Calculated properties

formula  space group  theory  result
Fr₂WBr₆  Fm3̄m, #225  r2SCAN+U+rVV10  nearest neighbours (W–Br) 2.56 Å; nearest neighbours (Fr–Br) 3.82 Å
C<sub>6</sub>ON<sub>4</sub>  P2<sub>1</sub>/c  r2SCAN+rVV10  nearest neighbours (C–N) 1.15 Å; nearest neighbours (C–O) 1.42 Å
BaZnSb2  I4/mmm  r2SCAN+rVV10  nearest neighbours (Zn–Sb) 2.74 Å; nearest neighbours (Sb–Sb) 3.14 Å; nearest neighbours (Ba–Sb) 3.53 Å
MgMnAsO<sub>6</sub>  P-31c  r2SCAN+U  nearest neighbours (As–O) 1.82 Å; nearest neighbours (Mn–O) 1.88 Å; nearest neighbours (Mg–O) 2.11 Å